Q: What does transition-state theory on optB88-vdW//r2SCAN+rVV10 give for the reaction Ru(tmm)(CO)3 → Ru(CO)3* + tmm* (Ru(tmm)(CO)3 = tricarbonyl(trimethylenemethane)ruthenium) at a full inhibitor layer of (dimethylamino)trimethylsilane (bound by SiMe3(NMe2) → SiC5H14N* + ½ H2; 1.9 per nm²), less one molecule per cell, on bare Cu(110) slab (1.08 nm² cell, gas at 10 Pa) (remark: not checked against measurements; from a constrained structure, not a true saddle; the product can fall back, so it assumes a further step that takes 1 s; with estimated vibrations)?
A: The log10(net TOF / s⁻¹) at 150 °C, without competing reactions is 3.1, the log10(net TOF / s⁻¹) at 250 °C, without competing reactions is 3.0 and the log10(net TOF / s⁻¹) at 350 °C, without competing reactions is 1.0.

Task: estimate the transition-state theory on HSE06-D3(BJ)//r2SCAN+rVV10 result for the reaction [C6H5FN]* + HfCl4 → Cl* + [C6H5FN]HfCl3 at a full inhibitor layer of FC6H4NH2 (bound by FC6H4NH2 + OH* → C6H5NF* + H2O; 3.3 per nm²), less one molecule per cell, on amorphous HfO₂ with 6.7 OH per 100 Å² of surface (1.19 nm² cell, gas at 10 Pa) (remark: not checked against measurements; from a constrained structure, not a true saddle; in the adsorbed product the ligand only bridges to the surface; one patch of a glass that a learned potential made; with estimated vibrations).
Answer: log10(net TOF / s⁻¹) at 150 °C, without competing reactions -14.5, log10(net TOF / s⁻¹) at 250 °C, without competing reactions -8.6 and log10(net TOF / s⁻¹) at 350 °C, without competing reactions -4.1

Task: estimate the transition-state theory on optB88-vdW//r2SCAN+rVV10 result for the reaction LaCp3 → C15H14La* + H* (by C-H scission; LaCp3 = tris(cyclopentadienyl)lanthanum) at a full inhibitor layer of (dimethylamino)trimethylsilane (bound by SiMe3(NMe2) → SiC5H14N* + ½ H2; 2.0 per nm²), less one molecule per cell, on bare W(110) slab (1.48 nm² cell, gas at 10 Pa) (remark: not checked against measurements; a higher saddle may lie on the way; an unconfirmed saddle; with estimated vibrations).
Answer: log10(net TOF / s⁻¹) at 150 °C, without competing reactions 4.1, log10(net TOF / s⁻¹) at 250 °C, without competing reactions 4.1 and log10(net TOF / s⁻¹) at 350 °C, without competing reactions 4.1

Q: What does transition-state theory on ωB97M-V//r2SCAN+rVV10 give for the reaction O-[C6H15Si]* + Ru(EtCp)2 → O-Ru(EtCp)* + [C6H15Si]EtCp (Ru(EtCp)2 = bis(ethylcyclopentadienyl)ruthenium) at a full inhibitor layer of (tert-butyl)(dimethylamino)dimethylsilane (bound by SiMe2(tBu)(NMe2) + H* → SiC6H15* + C2H7N; 2.1 per nm²) on amorphous SiO₂ with 4.1 OH per 100 Å² of surface (1.45 nm² cell, gas at 10 Pa) (remark: not checked against measurements; from a constrained structure, not a true saddle; one patch of a glass that a learned potential made; the final products' energy is unknown; the slab has a lower form; with estimated vibrations)?
A: The log10(net TOF / s⁻¹) at 150 °C, without competing reactions is -68.8, the log10(net TOF / s⁻¹) at 250 °C, without competing reactions is -56.3 and the log10(net TOF / s⁻¹) at 350 °C, without competing reactions is -47.8.